GGA-PBEsol run on CaFeO2 (space group P4/mmm), on the lattice of CaCuO2 finished: lowest optical phonon frequency at Γ (imaginary shown as negative) = 198.6 1/cm
GGA-PBEsol run on ordered Zr0.75Ti0.25TaSi (space group Amm2) (remark: doubtful: it relaxed to a cell whose proportions differ from the given one's by over 8%) finished: D(E) averaged from about 0.4 eV below to about 0.4 eV above E_F = 0.534 states/eV per atom, largest normal-mode wavenumber at the simulation cell's Brillouin-zone center = 373.2 1/cm, energy of mixing ΔE_mix (reference states: ZrTaSi and TiTaSi, both in space group I4/mmm) = 12.96 meV per atom
r2SCAN-L run on AlB2-type calcium disilicide finished: D(E) averaged from about 0.4 eV below to about 0.4 eV above E_F = 0.498 states/eV per atom
r²SCAN run on Ti4GaGe (space group P-6m2) finished: D(E) averaged from about 0.2 eV below to about 0.2 eV above E_F = 0.876 states/eV per atom
GGA-PBEsol run on Lu4C2SbAs (space group P-6m2) finished: formation energy from the elements = -0.78 eV/atom
r2SCAN+D3(BJ) run on LaAuSTe (space group R-3m) finished: cell volume per atom = 28.2 Å³ per atom
HSE run on VMoSi4 (space group C2/m) (remark: without LO-TO splitting) finished: maximum zone-center phonon frequency (no LO-TO splitting) = 434 1/cm
SOGGA11-X run on B5N4P (space group I-4), under uniaxial strain of +0.8% in the [001] direction finished: calculated band gap = 6.19 eV
HSE run on Y2O2Te (yttrium oxytelluride) (space group I4/mmm), under uniaxial strain of -0.8% in the [100] direction finished: calculated E_g^dir = 3.021 eV, energy difference ΔE with respect to the unstrained lattice = 0.746 meV per atom, stress along the uniaxial loading direction (positive for tension) = -1.473 GPa
GGA-PBEsol run on LaLu3Te4F4 (space group Imm2) finished: lowest optical phonon frequency at Γ (imaginary shown as negative) = 60.84 1/cm
MACE-MPA-0 (machine-learned potential) run on WNi3 (space group Pm-3m) finished: lowest optical phonon frequency at Γ (imaginary shown as negative) = 120.4 1/cm
GGA-PBEsol run on Y3Lu3Ru4In2 (space group I4/mmm) finished: longitudinal sound speed in the polycrystalline material = 4.081 km/s, transverse wave speed c_T in a polycrystalline solid = 2.198 km/s, θ_D^el = 266.7 K